DFT results

CuNiSrSi [P$\bar{6}$m2, No. 187], (11$\bar{2}$0) face, 6.1 Å film; GAM; E$_{vac}$ − E$_F$: 3.19 eV
Ir$_{12}$Fe$_3$Mo [P4/mmm, No. 123]; TM (remark: not the ground state; doubtful: it includes the strain energy of another functional's geometry); formation enthalpy: -0.09 eV per atom
V$_2$Hf$_2$SiGe [Cmcm, No. 63]; LDA; density of states N(E) averaged over approximately E$_F$ ± 0.4 eV: 0.601 states/eV per atom
Pt2Au2Cu3 [P-1]; vdW-DF3-opt1 (remark: doubtful: it includes the strain energy of another functional's geometry); formation enthalpy: -0.04 eV per atom
YS, (001) film, about 11 Å thick, with Gd for the outermost Y; HSE12s (remark: doubtful: this k-mesh is coarse for a metal); E$_{vac}$ − E$_F$: 1.96 eV
Pd$_8$PtAs$_2$ [C2/m, No. 12], (110) face, 7.7 Å film; r²SCAN+SOC; density of states N(E) averaged over approximately E$_F$ ± 0.2 eV: 0.603 states/eV per atom
AuSrSbTe$_3$ [P2$_1$/m, No. 11], (010) face, 4.4 Å film; mTASK; valence band maximum below the vacuum level: 4.96 eV
GaZnRh$_4$Sc$_2$ [P4/mmm, No. 123]; PBEsol+DMFT; calculated energy band gap: 0.00 eV
Ga$_4$ZnAu$_3$La$_2$ [P$\bar{4}$m2, No. 115], germanium-for-gallium substitution (site 1 of 3), 1 in 16; r2SCAN; density of states N(E) averaged over approximately E$_F$ ± 0.4 eV: 0.417 states/eV per atom
HfNbV2C4 [R3m]; PBEsol+DMFT; largest persistent d-electron local moment in the paramagnet: 0.153 Bohr magnetons; largest instantaneous d-shell magnetic moment: 1.755 Bohr magnetons
Sn$_2$Pd$_4$YMg [R$\bar{3}$m, No. 166], (11$\bar{2}$0) face, 6.9 Å film; r²SCAN+D3(BJ)-ATM (remark: doubtful); density of states N(E) averaged over approximately E$_F$ ± 0.2 eV: 0.464 states/eV per atom
SrCdAsI [R-3m], sheet, 1 layer; r2SCAN; electron affinity (EA): 4.63 eV
Cu$_4$Sc$_3$Y [P4/mmm, No. 123], zirconium-for-scandium substitution (site 3 of 3), 1 in 12; r2SCAN (remark: doubtful: the average over energy may be far from the value at the Fermi level itself, and can even change the other way); density of states N(E) averaged over approximately E$_F$ ± 0.4 eV: 0.707 states/eV per atom
L12 SnPd$_3$ [Pm$\bar{3}$m, No. 221], nickel-for-palladium substitution, 1 in 24; PBEsol (remark: doubtful: the moment doesn't fit the electron count, so bands are partly filled on this k-mesh); total magnetic moment per cell: 0.572 Bohr magnetons; largest local spin magnetic moment μ$_{spin}$: 0.177 Bohr magnetons
OsRuTe$_2$Se$_2$ [C2, No. 5]; PBEsol; volume per atom: 20.5 Å³ per atom
CeMg [Pm$\bar{3}$m, No. 221], (110) face, 8.0 Å film; PBEsol+SOC; surface energy per unit area: 1.01 J m-2